Calculated properties

Calculations on MoCaN2 in P63/mmc with SOGGA11 (remark: without LO-TO splitting) yield a highest optical phonon frequency at Γ of 764 cm-1.